DFT results

Crystal	Case	Functional	Largest ∠H–Sn–O [°]
gaseous SnH3(OH)	name: trihydrido(hydroxo)tin	ωB97X-D3(BJ)	108